DFT results

| crystal | symmetry | theory | result |
|---|---|---|---|
| PTiY | P4/nmm | DFT-r2SCAN | Y local moment 0.18 μB |
| Rb3Pu3SnTe8 | R-3m | r²SCAN+rVV10 | volume 40.0 A^3/atom |